Relaxed structures from a DFT study of these cases:
- HfCl4 adsorbed on a full inhibitor layer of butylsilane (bound by SiH3(nBu) → SiC4H10* + H2; 6.3 per nm²) on bare Ru(0001)
- the reaction HfCl4 → HfCl3* + Cl* at a full inhibitor layer of butylsilane (bound by SiH3(nBu) → SiC4H10* + H2; 6.3 per nm²) on bare Ru(0001)
- the reaction Ru-[C4H10Si]* + HfCl4 → Ru-HfCl3* + [C4H10Si]Cl at a full inhibitor layer of butylsilane (bound by SiH3(nBu) → SiC4H10* + H2; 6.3 per nm²) on bare Ru(0001)
- HfCl4 adsorbed on a full inhibitor layer of butylsilane (bound by SiH3(nBu) → SiC4H10* + H2; 6.3 per nm²), less one molecule per cell, on bare Ru(0001)
- the reaction HfCl4 → HfCl3* + Cl* at a full inhibitor layer of butylsilane (bound by SiH3(nBu) → SiC4H10* + H2; 6.3 per nm²), less one molecule per cell, on bare Ru(0001)
- the reaction [C4H9Si]H* + HfCl4 → [C4H9Si]HfCl3* + HCl at a full inhibitor layer of butylsilane (bound by SiH3(nBu) → SiC4H10* + H2; 6.3 per nm²), less one molecule per cell, on bare Ru(0001)

They can include metastable forms and reference structures, such as a clean host or a free molecule. Learned potentials proposed many of the starting structures, and made any amorphous part.

A slab (C36Cl4H90HfRu100Si9), relaxed in r2SCAN+rVV10 with the first 50 atoms held:
240
Lattice="13.485 0 0 -6.7425 11.6784 0 0 0 32.5" pbc="T T F"
Ru 0 1.557 6
Ru 2.697 1.557 6
Ru 5.394 1.557 6
Ru 8.091 1.557 6
Ru 10.788 1.557 6
Ru -1.349 3.893 6
Ru 1.348 3.893 6
Ru 4.045 3.893 6
Ru 6.742 3.893 6
Ru 9.439 3.893 6
Ru -2.697 6.229 6
Ru 0 6.229 6
Ru 2.697 6.229 6
Ru 5.394 6.229 6
Ru 8.091 6.229 6
Ru -4.046 8.564 6
Ru -1.349 8.564 6
Ru 1.348 8.564 6
Ru 4.045 8.564 6
Ru 6.742 8.564 6
Ru -5.394 10.9 6
Ru -2.697 10.9 6
Ru 0 10.9 6
Ru 2.697 10.9 6
Ru 5.394 10.9 6
Ru 1.348 0.779 8.126
Ru 4.045 0.779 8.126
Ru 6.742 0.779 8.126
Ru 9.439 0.779 8.126
Ru 12.136 0.779 8.126
Ru 0 3.114 8.126
Ru 2.697 3.114 8.126
Ru 5.394 3.114 8.126
Ru 8.091 3.114 8.126
Ru 10.788 3.114 8.126
Ru -1.349 5.45 8.126
Ru 1.348 5.45 8.126
Ru 4.045 5.45 8.126
Ru 6.742 5.45 8.126
Ru 9.439 5.45 8.126
Ru -2.697 7.786 8.126
Ru 0 7.786 8.126
Ru 2.697 7.786 8.126
Ru 5.394 7.786 8.126
Ru 8.091 7.786 8.126
Ru -4.046 10.121 8.126
Ru -1.349 10.121 8.126
Ru 1.348 10.121 8.126
Ru 4.045 10.121 8.126
Ru 6.742 10.121 8.126
Ru -0.004 1.539 10.241
Ru 10.792 1.547 10.229
Ru 2.703 1.558 10.249
Ru 5.406 1.568 10.243
Ru 8.095 1.552 10.204
Ru -1.363 3.903 10.232
Ru 1.356 3.889 10.223
Ru 4.063 3.888 10.19
Ru 6.724 3.889 10.238
Ru 9.447 3.91 10.224
Ru -2.683 6.229 10.202
Ru -0.016 6.218 10.238
Ru 2.702 6.236 10.227
Ru 5.384 6.24 10.238
Ru 8.095 6.226 10.242
Ru -4.041 8.581 10.24
Ru -1.362 8.572 10.232
Ru 1.351 8.562 10.248
Ru 4.064 8.559 10.191
Ru 6.729 8.562 10.241
Ru -2.69 10.9 10.22
Ru -0.005 10.888 10.215
Ru 2.694 10.899 10.244
Ru 5.39 10.908 10.23
Ru -5.389 10.902 10.253
Ru 6.817 0.706 12.296
Ru 9.396 0.747 12.303
Ru 2.693 3.106 12.3
Ru 8.105 3.057 12.31
Ru 1.358 5.43 12.329
Ru 4.025 5.414 12.34
Ru -2.717 7.759 12.349
Ru 8.103 7.771 12.347
Ru -4.021 10.104 12.337
Ru -1.339 10.15 12.335
Ru 3.983 10.068 12.33
Ru 1.346 10.153 12.304
Ru 4.032 0.733 12.374
Ru 1.364 0.761 12.386
Ru 12.111 0.779 12.369
Ru 0.023 3.081 12.364
Ru 5.386 3.101 12.404
Ru 10.758 3.081 12.35
Ru -1.363 5.449 12.392
Ru 6.754 5.425 12.397
Ru 9.434 5.433 12.359
Ru 0.006 7.767 12.387
Ru 2.708 7.781 12.359
Ru 5.371 7.785 12.352
Ru 6.754 10.095 12.406
H 10.799 1.623 13.4
H 3.98 3.895 13.403
H -2.755 6.274 13.427
H 2.797 9.319 13.441
H 8.201 2.796 13.955
H 1.396 5.332 14.035
H 8.167 7.673 14.044
H 4.016 0.634 14.102
Si 5.551 1.449 14.089
Si 1.406 2.459 14.141
Si -1.358 3.838 14.089
Si 8.119 4.595 14.108
Si 5.327 6.236 14.105
Si 1.37 7.038 14.117
Si -1.386 8.623 14.087
Si -5.321 9.415 14.143
Si 5.287 10.837 14.069
H 1.387 0.784 14.168
H 10.403 1.015 15.734
H 3.099 2.973 15.735
H 1.811 4.134 15.746
C 2.01 3.056 15.831
C 6.09 1.303 15.892
H 7.12 1.682 15.869
C -1.67 3.576 15.933
H -2.718 7.871 15.933
C -1.744 8.378 15.931
C 5.029 11.017 15.921
H 10.73 3.466 16.019
C 8.155 4.354 15.971
H 4.037 5.398 15.96
C 5.016 5.893 15.951
C 1.536 7.115 15.982
C 8.092 9.308 16.026
H 6.185 0.229 16.08
H 0.956 9.209 16.071
H -1.252 2.591 16.174
H 8.871 3.548 16.161
H 7.181 3.926 16.235
H 7.11 8.846 16.192
H 5.726 5.126 16.269
H 2.409 6.52 16.264
H -1.032 7.652 16.332
H -4.664 8.553 16.341
H 2.9 11.23 16.313
H 5.925 11.527 16.286
C 10.559 0.147 16.387
H 0.672 6.589 16.403
H 2.636 8.92 16.422
H 5.033 10.026 16.388
H -2.39 10.396 16.363
H -5.752 11.413 16.442
H 7.884 6.428 16.504
H -1.584 5.612 16.619
H 4.422 7.877 16.572
C 1.632 8.514 16.587
H 9.512 5.84 16.742
H 5.077 3.013 16.762
C 8.456 5.56 16.849
C -1.792 9.606 16.834
C -1.187 4.635 16.914
H -0.098 4.72 16.86
C 5.033 7.048 16.947
H -0.786 10.021 16.943
C -5.276 10.549 16.911
C 5.313 1.974 17.023
H 6.05 7.442 17.038
H -4.227 10.832 17.026
H 4.346 1.473 17.16
C 1.594 2.575 17.217
H 0.508 2.457 17.296
H 2.021 1.587 17.411
H 9.345 2.236 17.659
C 10.779 0.63 17.82
H 11.695 1.232 17.839
H 1.662 4.551 18.046
C 1.305 8.488 18.076
H -3.383 8.938 18.108
H 6.553 9.951 18.136
H 7.038 2.497 18.173
H 3.166 3.678 18.164
H 0.278 8.129 18.198
C -2.352 9.285 18.217
C 6.101 1.956 18.33
C 2.083 3.564 18.275
C 8.129 5.295 18.315
H 3.508 6.301 18.267
C 4.544 6.648 18.337
C -5.896 10.277 18.282
H 0.854 10.596 18.28
C 9.625 1.449 18.361
H 10.797 4.278 18.407
C -1.596 4.35 18.356
H 7.066 5.041 18.392
H 8.741 0.838 18.538
H 4.239 11.45 18.473
H 6.384 0.923 18.556
H 1.937 7.743 18.569
H -1.799 8.439 18.638
H -1.216 3.365 18.654
H 8.669 4.404 18.654
H 5.121 5.785 18.686
H -5.377 9.424 18.731
H 2.502 10.173 18.725
H -2.728 11.356 18.745
C 1.465 9.831 18.764
H 0.28 0.605 18.892
H 7.939 7.373 18.854
H 4.153 8.681 18.985
H -1.523 6.39 19.067
C 8.446 6.476 19.216
H 9.519 6.686 19.228
C -2.291 10.457 19.187
H 9.893 1.952 19.297
H 5.071 3.589 19.321
C -1.106 5.414 19.327
H -0.017 5.506 19.301
C 4.658 7.782 19.347
C -5.869 11.442 19.255
H 1.891 0.12 19.416
C 5.363 2.554 19.516
H 5.704 8.043 19.524
H -1.258 10.693 19.45
H 4.453 1.992 19.741
C 1.749 3.192 19.712
H 1.171 9.782 19.814
H 0.673 3.077 19.856
H 2.218 2.25 20
H -2.83 10.242 20.112
H 8.125 6.304 20.244
H -6.273 11.147 20.225
H 4.213 7.515 20.308
H 5.986 2.55 20.413
H 2.098 3.96 20.406
H -1.399 5.19 20.354
Cl 11.618 0.823 21.448
Cl 9.429 3.917 21.524
Cl 7.819 0.483 21.581
Hf 9.647 1.73 22.22
Cl 9.727 1.728 24.517

A slab (C36H90Ru100Si9), relaxed in r2SCAN+rVV10 with the first 50 atoms held:
235
Lattice="13.485 0 0 -6.7425 11.6784 0 0 0 27.5" pbc="T T F"
Ru 0 1.557 6
Ru 2.697 1.557 6
Ru 5.394 1.557 6
Ru 8.091 1.557 6
Ru 10.788 1.557 6
Ru -1.349 3.893 6
Ru 1.348 3.893 6
Ru 4.045 3.893 6
Ru 6.742 3.893 6
Ru 9.439 3.893 6
Ru -2.697 6.229 6
Ru 0 6.229 6
Ru 2.697 6.229 6
Ru 5.394 6.229 6
Ru 8.091 6.229 6
Ru -4.046 8.564 6
Ru -1.349 8.564 6
Ru 1.348 8.564 6
Ru 4.045 8.564 6
Ru 6.742 8.564 6
Ru -5.394 10.9 6
Ru -2.697 10.9 6
Ru 0 10.9 6
Ru 2.697 10.9 6
Ru 5.394 10.9 6
Ru 1.348 0.779 8.126
Ru 4.045 0.779 8.126
Ru 6.742 0.779 8.126
Ru 9.439 0.779 8.126
Ru 12.136 0.779 8.126
Ru 0 3.114 8.126
Ru 2.697 3.114 8.126
Ru 5.394 3.114 8.126
Ru 8.091 3.114 8.126
Ru 10.788 3.114 8.126
Ru -1.349 5.45 8.126
Ru 1.348 5.45 8.126
Ru 4.045 5.45 8.126
Ru 6.742 5.45 8.126
Ru 9.439 5.45 8.126
Ru -2.697 7.786 8.126
Ru 0 7.786 8.126
Ru 2.697 7.786 8.126
Ru 5.394 7.786 8.126
Ru 8.091 7.786 8.126
Ru -4.046 10.121 8.126
Ru -1.349 10.121 8.126
Ru 1.348 10.121 8.126
Ru 4.045 10.121 8.126
Ru 6.742 10.121 8.126
Ru -0.004 1.539 10.241
Ru 10.791 1.549 10.23
Ru 2.704 1.557 10.247
Ru 5.405 1.569 10.242
Ru 8.095 1.552 10.203
Ru -1.363 3.903 10.232
Ru 1.355 3.89 10.224
Ru 4.064 3.891 10.188
Ru 6.725 3.889 10.237
Ru 9.447 3.911 10.224
Ru -2.683 6.23 10.202
Ru -0.016 6.217 10.239
Ru 2.702 6.235 10.227
Ru 5.385 6.239 10.237
Ru 8.094 6.226 10.243
Ru -4.041 8.581 10.241
Ru -1.362 8.572 10.231
Ru 1.35 8.562 10.247
Ru 4.064 8.559 10.19
Ru 6.729 8.562 10.242
Ru -2.691 10.901 10.22
Ru -0.005 10.887 10.214
Ru 2.694 10.9 10.243
Ru 5.39 10.909 10.229
Ru -5.389 10.902 10.254
Ru 6.818 0.707 12.292
Ru 9.396 0.748 12.302
Ru 2.695 3.108 12.295
Ru 8.106 3.059 12.312
Ru 1.357 5.433 12.332
Ru 4.025 5.415 12.34
Ru 8.103 7.774 12.349
Ru -4.021 10.105 12.34
Ru 3.982 10.069 12.327
Ru -1.34 10.152 12.333
Ru 1.345 10.154 12.302
Ru 4.031 0.734 12.374
Ru 1.364 0.762 12.386
Ru 12.111 0.781 12.367
Ru 0.025 3.082 12.364
Ru 5.385 3.104 12.4
Ru 10.759 3.084 12.352
Ru 6.756 5.425 12.399
Ru 9.435 5.434 12.361
Ru -1.364 5.451 12.388
Ru -2.718 7.759 12.351
Ru 0.005 7.768 12.388
Ru 2.708 7.781 12.359
Ru 5.371 7.786 12.352
Ru 6.752 10.096 12.406
H 10.796 1.622 13.399
H 3.977 3.904 13.403
H -2.764 6.28 13.429
H 2.798 9.319 13.439
H 8.206 2.789 13.954
H 1.394 5.343 14.044
H 4.018 0.64 14.104
Si 5.552 1.454 14.082
Si 1.412 2.463 14.137
Si -1.354 3.839 14.088
Si 8.122 4.594 14.111
Si 5.328 6.235 14.105
Si 1.369 7.048 14.121
H 8.16 7.685 14.051
Si -1.389 8.628 14.086
Si -5.326 9.423 14.148
Si 5.282 10.84 14.067
H 1.386 0.786 14.166
H 3.133 2.942 15.706
H 1.875 4.136 15.725
H 10.485 1.078 15.763
H 7.135 1.694 15.844
C 2.047 3.054 15.816
C 6.109 1.306 15.878
C -1.646 3.606 15.938
C 5.011 5.891 15.949
H -2.714 7.882 15.94
C -1.744 8.397 15.932
C 5.021 11.005 15.919
H 10.754 3.515 16.043
C 8.162 4.349 15.976
H 4.023 5.413 15.954
C 1.539 7.151 15.986
H 0.972 9.25 16.035
C 8.082 9.327 16.033
H 6.215 0.231 16.059
H -1.237 2.623 16.199
H 8.859 3.525 16.165
H 7.18 3.946 16.246
H 7.096 8.875 16.199
H 5.707 5.109 16.264
H 2.408 6.555 16.277
H -1.026 7.681 16.339
H -2.399 10.416 16.343
H 2.91 11.328 16.329
H 5.945 11.449 16.299
C 10.599 0.196 16.404
H 0.672 6.642 16.419
H -4.68 8.568 16.352
H 2.652 8.959 16.382
H 4.963 10.005 16.364
H -5.74 11.439 16.44
H 7.933 6.428 16.515
H -1.521 5.655 16.572
H 4.449 7.881 16.578
C 1.647 8.562 16.562
H 9.556 5.812 16.724
H 5.097 3.004 16.772
H -0.041 4.749 16.806
C 8.497 5.55 16.85
C -1.799 9.633 16.822
C -1.13 4.681 16.884
C 5.047 7.042 16.949
H -0.794 10.051 16.929
C -5.278 10.57 16.916
C 5.34 1.964 17.02
H 6.071 7.419 17.041
H -4.227 10.842 17.035
H 4.378 1.456 17.164
C 1.637 2.595 17.21
H 0.55 2.497 17.301
H 2.049 1.603 17.411
C 10.858 0.64 17.843
H 9.581 2.379 17.829
H 11.799 1.203 17.86
H 1.743 4.578 18.015
H 3.235 3.685 18.13
C 1.327 8.574 18.053
H -3.386 8.963 18.102
H 6.538 9.986 18.126
H 7.075 2.489 18.155
H 0.298 8.226 18.19
C -2.358 9.319 18.207
H 0.909 10.692 18.175
C 6.147 1.932 18.315
C 2.152 3.588 18.252
C -1.516 4.431 18.338
C 8.193 5.288 18.321
H 3.508 6.323 18.268
C 4.553 6.646 18.337
C -5.913 10.31 18.283
C 9.751 1.489 18.438
H 10.878 4.378 18.41
H 7.123 5.069 18.422
H 6.448 0.899 18.513
H 8.812 0.939 18.483
H 4.298 11.436 18.468
H -1.148 3.445 18.646
H 8.712 4.378 18.644
H 1.958 7.838 18.563
H -1.799 8.48 18.635
H 2.545 10.26 18.646
H 5.111 5.769 18.683
H -5.402 9.459 18.745
C 1.504 9.937 18.696
H -2.758 11.388 18.723
H 0.296 0.659 18.845
H 8.05 7.36 18.913
H -1.389 6.483 19.002
H 4.193 8.681 18.992
H 0.099 5.572 19.24
C 8.571 6.451 19.223
H -3.841 6.654 19.173
C -2.303 10.498 19.166
C -5.896 11.485 19.246
C -0.991 5.504 19.279
C 4.691 7.775 19.348
H 9.997 1.823 19.45
H 5.131 3.533 19.375
H -1.271 10.751 19.417
H 1.865 0.137 19.451
C 5.419 2.49 19.527
H 5.742 8.024 19.514
H 4.508 1.924 19.735
C 1.826 3.237 19.695
H 1.204 9.938 19.746
H 0.749 3.143 19.851
H 2.282 2.29 19.989
H -2.83 10.284 20.099
H -6.355 11.214 20.2
H -1.276 5.311 20.316
H 8.313 6.257 20.266
H 4.253 7.513 20.314
H 6.049 2.448 20.419
H 2.194 4.006 20.378

A slab (C36Cl4H90HfRu100Si9), relaxed in r2SCAN+rVV10 with the first 50 atoms held:
240
Lattice="13.485 0 0 -6.7425 11.6784 0 0 0 32.5" pbc="T T F"
Ru 0 1.557 6
Ru 2.697 1.557 6
Ru 5.394 1.557 6
Ru 8.091 1.557 6
Ru 10.788 1.557 6
Ru -1.349 3.893 6
Ru 1.348 3.893 6
Ru 4.045 3.893 6
Ru 6.742 3.893 6
Ru 9.439 3.893 6
Ru -2.697 6.229 6
Ru 0 6.229 6
Ru 2.697 6.229 6
Ru 5.394 6.229 6
Ru 8.091 6.229 6
Ru -4.046 8.564 6
Ru -1.349 8.564 6
Ru 1.348 8.564 6
Ru 4.045 8.564 6
Ru 6.742 8.564 6
Ru -5.394 10.9 6
Ru -2.697 10.9 6
Ru 0 10.9 6
Ru 2.697 10.9 6
Ru 5.394 10.9 6
Ru 1.348 0.779 8.126
Ru 4.045 0.779 8.126
Ru 6.742 0.779 8.126
Ru 9.439 0.779 8.126
Ru 12.136 0.779 8.126
Ru 0 3.114 8.126
Ru 2.697 3.114 8.126
Ru 5.394 3.114 8.126
Ru 8.091 3.114 8.126
Ru 10.788 3.114 8.126
Ru -1.349 5.45 8.126
Ru 1.348 5.45 8.126
Ru 4.045 5.45 8.126
Ru 6.742 5.45 8.126
Ru 9.439 5.45 8.126
Ru -2.697 7.786 8.126
Ru 0 7.786 8.126
Ru 2.697 7.786 8.126
Ru 5.394 7.786 8.126
Ru 8.091 7.786 8.126
Ru -4.046 10.121 8.126
Ru -1.349 10.121 8.126
Ru 1.348 10.121 8.126
Ru 4.045 10.121 8.126
Ru 6.742 10.121 8.126
Ru 8.085 1.563 10.198
Ru 10.809 1.558 10.222
Ru -1.35 3.901 10.23
Ru 1.356 3.876 10.239
Ru 4.057 3.867 10.249
Ru 6.734 3.912 10.226
Ru 9.449 3.89 10.215
Ru -2.693 6.23 10.21
Ru -0.013 6.227 10.22
Ru 2.697 6.239 10.214
Ru 5.403 6.224 10.205
Ru 8.074 6.246 10.228
Ru -4.075 8.562 10.248
Ru -1.341 8.587 10.215
Ru 4.049 8.555 10.22
Ru -5.387 10.894 10.221
Ru -2.682 10.893 10.18
Ru 2.674 10.9 10.233
Ru 5.38 10.905 10.228
Ru -0.004 1.56 10.272
Ru 2.687 1.559 10.258
Ru 5.394 1.573 10.258
Ru 6.748 8.538 10.273
Ru 1.356 8.579 10.266
Ru 0.004 10.897 10.26
Ru 8.09 3.109 12.239
Ru 4.066 0.698 12.324
Ru 6.776 0.769 12.281
Ru 9.417 0.823 12.304
Ru 12.123 0.756 12.337
Ru 10.759 3.097 12.328
Ru 1.342 5.444 12.312
Ru 3.988 5.408 12.305
Ru 9.496 5.41 12.316
Ru -1.361 5.456 12.319
Ru 2.685 7.742 12.342
Ru -2.718 7.754 12.303
Ru -4.005 10.111 12.265
Ru -1.364 10.124 12.344
Ru 1.329 0.728 12.378
Ru 0.007 3.102 12.43
Ru 2.714 3.07 12.439
Ru 6.723 5.425 12.389
Ru -0.004 7.758 12.394
Ru 5.358 7.763 12.412
Ru 4.035 10.128 12.369
Ru 6.692 10.104 12.354
Ru 1.286 10.153 12.391
Ru 5.433 3.082 12.458
Ru 8.124 7.818 12.601
H 2.778 9.284 13.305
H 9.819 2.048 13.529
H 3.676 5.214 13.885
H 9.783 5.261 13.931
H -2.845 7.556 13.926
H 4.096 0.364 13.968
H 1.347 5.304 13.982
H 1.308 0.607 14.069
Si -1.441 3.986 14.115
Si 8.138 5.951 14.143
Si 5.259 6.138 14.127
Si 1.364 7.055 14.143
Si -1.399 8.579 14.12
Si -5.327 9.825 14.114
Si 4.046 2.142 14.179
Si 1.29 2.349 14.218
Si 5.309 9.338 14.153
Cl 7.002 2.618 14.297
H 8.166 7.845 14.294
Hf 3.03 11.602 14.597
Cl 12.104 0.603 14.911
Cl 1.184 10.158 15.193
H -4.036 10.959 15.734
H 6.359 0.839 15.795
H 10.506 3.452 15.819
H 4.119 4.875 15.792
C -1.923 3.728 15.933
H 5.827 4.701 15.941
C 5.038 5.46 15.912
H 4.181 8.256 15.884
C -4.727 10.116 15.871
H -1.782 11.507 15.937
C 4.514 1.944 16.017
C 8.379 5.629 15.999
H 2.332 5.956 16.014
C 1.485 6.652 15.987
H -2.614 7.659 15.969
C -1.635 8.15 15.968
C 4.974 9.007 15.989
C 1.217 2.136 16.112
H 9.347 5.128 16.066
H 0.605 6.01 16.122
H -0.932 7.33 16.138
H -4.082 9.255 16.072
H -1.457 2.778 16.204
C 5.415 0.744 16.327
H 0.207 1.781 16.324
H 5.01 2.869 16.319
H 7.657 4.854 16.277
H 5.844 8.45 16.346
H 1.87 1.298 16.372
Cl 9.175 1.33 16.491
H 3.61 1.884 16.622
H 0.858 4.165 16.617
H 7.483 7.419 16.841
H 3.509 10.356 16.839
H 2.518 3.706 16.851
H -4.266 7.396 16.914
H -6.271 11.242 16.871
C 1.488 3.355 16.98
H -2.35 5.602 16.963
C 8.336 6.76 17.024
C 4.542 10.031 17.037
H 5.15 10.933 17.002
C -1.792 4.674 17.124
H 2.489 8.19 17.135
C -1.571 9.114 17.145
H -0.622 9.651 17.149
H -2.339 9.882 17.054
C -5.624 10.384 17.07
C 1.577 7.591 17.182
H 0.763 8.312 17.178
H -0.754 4.981 17.28
C 4.96 6.139 17.275
H 4.081 6.781 17.326
H 7.202 9.535 17.251
H 5.815 6.784 17.466
C 5.73 0.566 17.815
H -0.219 11.496 17.888
H 6.945 2.357 17.967
H -4.063 11.417 18.105
H 4.011 4.46 18.194
H 4.862 0.147 18.337
H 10.119 3.774 18.284
H 5.747 4.435 18.29
C -4.797 10.633 18.321
C -2.296 3.984 18.394
C 4.883 5.096 18.378
C 8.285 6.215 18.449
H -2.712 7.841 18.441
C 6.181 1.823 18.54
H 0.288 2.507 18.543
H 11.66 2.998 18.468
C 1.191 3.123 18.467
H 7.451 5.513 18.524
H 2.331 6.041 18.477
H 0.599 6.203 18.478
C 1.527 6.784 18.479
H -0.998 7.584 18.537
C -1.754 8.371 18.466
H 4.006 8.569 18.536
C 4.577 9.497 18.465
H -4.212 9.734 18.527
H 9.183 5.62 18.622
H 5.342 2.496 18.71
H 5.609 9.227 18.714
H 2.706 1.584 18.78
H 0.94 4.079 18.935
H 2.999 10.757 19.247
H 0.515 0.217 19.347
C 2.318 2.48 19.265
H 3.153 3.169 19.394
H 7.284 7.912 19.358
H 4.609 11.451 19.4
H 6.608 1.577 19.514
C 8.155 7.275 19.533
C 4.044 10.517 19.46
C -5.62 11.008 19.542
H -2.468 5.77 19.633
H -4.455 7.924 19.579
C -2.03 4.77 19.671
C -1.687 9.256 19.704
H -0.76 9.833 19.73
H -2.507 9.975 19.734
H -0.957 4.896 19.838
C 4.823 5.67 19.786
C 1.585 7.619 19.75
H 2.533 8.15 19.847
H 0.794 8.368 19.763
H 7.187 10.202 19.828
H 3.941 6.295 19.931
H 5.698 6.288 19.994
H 1.977 2.192 20.261
H -4.983 11.224 20.402
H -2.443 4.259 20.544
H 4.794 4.875 20.535
H 8.037 6.817 20.517
H 4.107 10.151 20.487
H 1.465 6.993 20.638
H -1.734 8.657 20.617
